First-principles data

a-InGaZnO₄, In atom (bonded to 4 O and 1 H; to 6 O without the defect; 1.95 Å from the defect) at an O vacancy holding two H (charge 0; as two H on metals; the missing O was bonded to 3 In and 1 Zn; nearest metals In at 2.1 Å, In at 2.3 Å, Zn at 2.3 Å, In at 2.4 Å and Zn at 2.9 Å)
functional: DFT (r2SCAN)
remark: not checked against measurements; a learned potential made the glass; includes a lasting rearrangement of the glass; with the core hole its sign may differ
initial-state contribution to the In 1s binding energy shift from the average over In atoms in the defect-free film: 0.36 eV
initial-state contribution to the In 1s binding energy shift, referenced to the same atom with no defect present: 0.05 eV